[HSEsol] Ba2Pt2InSnGe4 (P4mm): calculated band gap = 0.00 eV
[PET-OMat-S (machine-learned potential)] ordered Cd0.5Zn0.5O (P-4m2), Al dopant on a Zn site (Al_Zn), 1 of 8 replaced: substitution energy = -3.49 eV
[r²SCAN] CdHg3As8 (C222): volume = 25.9 Å³/atom
[Stillinger-Weber (force field)] Hg2Zn3S4Se(100) surface (I-4m2), 7.9 Å thick: surface energy = 0.90 J/m2
[GGA-PBEsol] SrMgGa4, (10-10)-oriented film, around 12 Å in thickness, indices relative to the ordered structure's axes: lattice constant a = 4.558 Å, lattice constant b = 7.041 Å, mean distance to the nearest neighbour = 2.785 Å, height between the outermost atoms = 10.43 Å
[r²SCAN] SrCoGe2O6 (C2/c): net moment = 0.30 μB/atom
[r2SCAN+D3(BJ)-ATM] Ti2Mo2S7Te (P3m1), neutral Mo on the Ti site (Mo_Ti) (6-fold site), 36-atom simulation cell: density of states within about 0.4 eV of the Fermi level = 0.290 states/eV per atom, spin polarisation near the Fermi level = 36.99 %, largest spin moment on one atom = 0.759 μB
[PET-OMat-S (machine-learned potential)] Sr2CaBN3(110) surface (P4/mmm), 13.0 Å thick: surface energy = 0.45 J/m2
[TM] Cu4PbGeS4Se2 (Cm) (remark: doubtful: it includes the strain energy of another functional's geometry): energy of mixing from Cu2GeS2Se and Cu2PbS2Se in the Imm2 structure = 10.97 meV/atom
[HSE] Ag2MnCr2S6 (C2/m): shortest distance between two atoms = 2.360 Å
[r²SCAN] Ba2LaAcO4I2 (Amm2): bulk modulus = 36 GPa
[WC] La3Pd2Au3 (Cmcm) (remark: doubtful: it includes the strain energy of another functional's geometry): energy of formation = -0.79 eV/atom
[r2SCAN+SOC] ScZrRuIr (F-43m), W dopant on a Sc site (W_Sc), 1 of 8 replaced: substitution energy = 3.36 eV
[HSE] YbNi2As2 (Fmmm): volume = 16.1 Å³/atom
[r²SCAN] Ta2NbSb (P42/mmc), neutral Ta-on-Nb antisite, 32-atom cell: density of states within about 0.4 eV of the Fermi level = 0.517 states/eV per atom
[HSE] Cs3Bi3S3TeSe2 (Cm): calculated band gap = 1.74 eV
[GGA-PBEsol] ZrTi5Sn2 (Pmm2): volume = 18.2 Å³/atom
[r²SCAN] Pd5Ag2 (C2/c): density of states within about 0.4 eV of the Fermi level = 1.241 states/eV per atom
[r²SCAN] BaTa2Se5S (Cm): hole mass (harmonic mean over directions) = 0.429 m_e
[PET-OMat-S (machine-learned potential)] LaY2In3Te6 (C2/m), Bi dopant on a Te site (Bi_Te) (site 2 of 2), 1 of 18 replaced: substitution energy = 1.64 eV
[r2SCAN+SOC] K2NbCl6 (P-3m1), (10-10) surface, 11.9 Å film: work function = 3.67 eV
[PET-OMat-S (machine-learned potential)] MnAl3 (P42/mnm), (100) surface, 6.2 Å film: surface energy = 1.62 J/m2
[v2-sregTM] MgNi4As2 (P42/mnm): density of states within about 0.4 eV of the Fermi level = 0.624 states/eV per atom
[r²SCAN] In6NAs5 (Cm), Sn dopant on an As site (Sn_As) (site 2 of 3), 1 of 15 replaced (remark: doubtful: the moment doesn't fit the electron count, so bands are partly filled on this k-mesh): calculated gap between filled and empty levels = 0.000 eV
[r²SCAN] CaF2(311) surface (Fm-3m), 21.2 Å thick: electron affinity = 1.06 eV
[GGA-PBEsol] CoGaGe, (110)-oriented film, around 10 Å in thickness, indices relative to the ordered structure's axes: density of states within about 0.2 eV of the Fermi level = 0.680 states/eV per atom
[GGA-PBEsol] In4N3P (Pm), C substituting for N (site 2 of 3), 1 in 12 (remark: doubtful): net spin moment of the cell = 0.157 μB, largest spin moment on one atom = 0.023 μB
[LDA] ordered Ge0.25Si0.75 (Pmmn): energy of formation = 0.01 eV/atom
[GGA-PBEsol] Cd2Ta2O7 (C2/m): onset of strong absorption (10 per μm) = 3.963 eV, reflectance at 589 nm = 12.15 %, refractive index at 589 nm = 2.070, extinction coefficient at 589 nm = 0.000, refractive index at 193 nm = 2.185, extinction coefficient at 193 nm = 0.900
[r2SCAN+SOC] TiAgAl2 (I-4m2), neutral Ag monovacancy (V_Ag), 36-atom simulation cell: density of states within about 0.4 eV of the Fermi level = 0.751 states/eV per atom
[vdW-DF3-opt2] SrSc2O4 (Fd-3m), Sn dopant on a Sc site (Sn_Sc), 1 of 8 replaced: substitution energy = 6.28 eV
[GGA-PBEsol] YZnSn (P6_3/mmc), Bi dopant on a Sn site (Bi_Sn), 1 of 12 replaced: substitution energy = 0.54 eV